the reaction Zn(C2H5)F* → ZnF* + C2H5* on Mo(110) by rev-vdW-DF2 (remark: this method missed its lab check) → activation energy from the adsorbed reactant 0.05 eV, TS energy vs. gas-phase reactant -1.77 eV
[Sr(H3SiO4)(H2O)6]+ in aqueous media, distorted dodecahedral, singlet, ligand bound by 1 O and 1 OH, protonated at O ×2 and coordinated O; ligand, in any protonation state: silicate by ωB97M-V/SMD//B3LYP-D4 with no outer waters → highest occupied molecular orbital (HOMO) energy -10.392 eV, LUMO level (possibly a diffuse orbital) 0.285 eV, Gibbs energy of solvation in a continuum solvent -408.4 kJ mol⁻¹, total dipole moment (COM origin) 20.32 D
amorphous WO3 with 4.1 OH/nm² (model of the native oxide on W), reaction O-H* + butanal → O-(butanal·H)*, surface cell area 1.46 nm², p = 10 Pa by transition-state theory on ωB97M-V//r2SCAN+rVV10 (remark: r2SCAN+rVV10 missed its lab check on sticking probabilities; one patch of a glass that a learned potential made; the product can fall back, so it assumes a further step that takes 1 s) → log10 of the site-normalised net rate (s⁻¹) at 150 °C, parallel reactions not considered -8.3, log10 of the site-normalised net rate (s⁻¹) at 250 °C, parallel reactions not considered -9.6, log10 of the site-normalised net rate (s⁻¹) at 350 °C, parallel reactions not considered -10.4, log10 of the site-normalised net rate (s⁻¹) at 450 °C, parallel reactions not considered -11.0
amorphous indium gallium zinc oxide with an atomic ratio of In:Ga:Zn = 4:1:1, Ga atom (bonded to 4 O; to 5 O without the defect; 3.37 Å from the defect) at an O vacancy (charge +2; the missing O was bonded to 3 In and 1 Ga; nearest metals Ga at 1.6 Å, In at 2.1 Å, In at 2.5 Å, In at 2.8 Å and In at 3.3 Å) by r²SCAN (remark: not checked against measurements; a learned potential made the glass; without the cell's charged background, about 0.2 eV higher per unit of positive charge; with the core hole its sign may differ) → initial-state ΔBE(Ga 1s) vs. the Ga mean in the defect-free film 0.14 eV, initial-state ΔBE(Ga 1s) vs. the same atom without the defect 0.02 eV
Ia-3 In2O3 containing 1.9×10²¹ Ta atoms/cm³ in place of 6.25% of the In atoms, dopants: neutral and periodic, site neighbors: 6 O, lattice: undoped r2SCAN, site symmetry: 2, SOC: off by r²SCAN (remark: not checked against measurements; another form is close in energy, and other methods may prefer it; its carriers just fill a band of the ordered array, and might be free in a random alloy) → mean energy of the second-lowest Ta d level in the conduction band (above the valence band edge) 4.80 eV, bottom of the second-lowest Ta d level in the conduction band (above the valence band edge) 4.42 eV, top of the second-lowest Ta d level in the conduction band (above the valence band edge) 5.51 eV, filling of the second-lowest Ta d level in the conduction band 0.0 %, share on Ta of the second-lowest Ta d level in the conduction band 49 %
gas-phase reaction AlH2(OEt) → AlH3 + MeCHO by PBE0-D3(BJ) (remark: not checked against measurements; the saddle lies below the separated products) → ΔH‡_298K for a single step 144.0 kJ mol⁻¹, entropy of activation at 298 K and 1 bar (one step) -6 J/(mol K)
the gas-phase dissociative ionization e⁻ + NCl2Br → NCl2 + Br⁺ + 2 e⁻ by r2SCAN-D4//ωB97X-D3(BJ) (remark: not checked against measurements) → thermodynamic threshold (T = 0 K) 12.71 eV
sublimation 1/2 Al2(C4H10NO)2(Me)4(s) → AlC6H16NO(g) (C4H10NO has SMILES CNCCC[O-]), molecular crystal in the P21/c structure, primitive cell of 2 formula units by rev-vdW-DF2 (remark: this method missed its lab check on differences between like compounds) → change in zero-point vibrational energy (ZPVE) upon sublimation -6.4 kJ mol⁻¹
bare (001)-oriented monoclinic HfO2 surface, ordered monolayer of the phosphonic acid C8H19O3P (R-PO(OH)2 → RPO3H* + H*, R = octyl, H* on a surface anion), 2.53 molecules/nm², 2 per cell by rev-vdW-DF2 (remark: this kind of calculation missed its lab check; such tilts were far too large; protons moved, so the layer isn't quite the equation's product; includes a rearrangement of the surface) → average tail tilt angle from the surface normal 62 deg
vapor-phase ligand redistribution RhCl(CO)2 + Al(N(CH3)2)3 → Rh(N(CH3)2)(CO)2 + Al(N(CH3)2)2Cl by collision-limit rate theory on PW6B95-D3(BJ)//ωB97X-D3(BJ) (remark: not checked against measurements; no saddle was found, and the real rate may be far lower; the pair may be trapped as a complex) → log10 k_∞ at 100 °C (upper limit, k_∞ in cm³ molecule⁻¹ s⁻¹) -9.6, log10 k_∞ at 200 °C (upper limit, k_∞ in cm³ molecule⁻¹ s⁻¹) -9.6, log10 k_∞ at 300 °C (upper limit, k_∞ in cm³ molecule⁻¹ s⁻¹) -9.5, log10 k_∞ at 400 °C (upper limit, k_∞ in cm³ molecule⁻¹ s⁻¹) -9.5
gas-phase electron-impact dissociative ionization e + CH3CF3 → CF3⁺ + CH3 + 2e, parent molecule: 1,1,1-trifluoroethane by ωB97M-V//ωB97X-D3(BJ) → thermodynamic threshold (T = 0 K) 13.34 eV
gaseous Mo(EtCp)(CO)2(NO) by PBE0-D3(BJ) → dipole moment μ 4.10 D, HOMO energy level -6.31 eV, calculated HOMO–LUMO gap 4.57 eV, zero-point energy (ZPE) 437.1 kJ mol⁻¹, S°_298 500 J/(mol K), wavenumber of the strongest IR-active mode in the harmonic approximation 1827 1/cm
bixbyite indium sesquioxide [Ia-3], defect pair of a H interstitial and an O self-interstitial, global-minimum configuration found for each charge state by HSE (remark: the pair may not be bound; not checked against measurements) → double donor level (2+/+) above E_v 0.57 eV, d(E_T − E_V)/dp, +2/+1 level -16 meV/GPa, d(E_C − E_T)/dp, +2/+1 level 53 meV/GPa
gaseous GaCl3(C2H4), name: trichloro(ethylene)gallium by CCSD(T)//ωB97X-D3(BJ) (remark: not checked against measurements; DFT may falsely share the charge between the ion's pieces) → adiabatic ionisation energy (cation relaxes to weakly associated fragments) 10.12 eV
Pd2Al3 [P-3m1], paired Pd and Al vacancies by r²SCAN (remark: this method missed its lab check on diffusion in compounds; a lower path may exist) → in-plane migration energy E_m (⊥ c) 1.31 eV, activation energy for diffusion in the basal plane (formation + migration), stoichiometric crystal at 300 °C 4.10 eV, c-axis migration barrier 1.59 eV, c-axis diffusion activation energy Q, E_f + E_m, stoichiometric composition at 300 °C 4.37 eV
gas-phase dissociation Pd(PMe3) → Pd + PMe3 by ωB97M-V//ωB97X-D3(BJ) (remark: not checked against measurements; unsure, as CCSD(T) disagrees) → 0 K bond dissociation energy 1.73 eV